Simulation summary

Calculations on the Hf2 In1 Pd2 (210) surface in #127 with r²SCAN yield a surface formation energy of 1.72 J m⁻².
Calculations on the Cd11 Hg1 Mg4 Te16 (101) surface in #121 with r²SCAN yield a surface formation energy of 0.28 J m⁻².
Calculations on MnSc7W12O48 in P1 with PBE0 yield a cell volume per atom of 18.4 Å3/atom.
With r²SCAN+rVV10, we obtain for the As4 Be1 Mg1 Sn2 (103) surface in #121 a surface formation energy of 0.99 J m⁻².